formula	space group	functional	formation energy per atom [eV/atom]
Ca1 Ga3 Zn1	I-4m2	DFT (PBEsol)	-0.4